Crystal; Symmetry; Case; Functional; Nearest-neighbour Cl–Pb distance, charge state -1 [Å]
galena (PbS); Fm3̄m, #225; interstitial chlorine (Clᵢ); DD-RSH-CAM; 2.78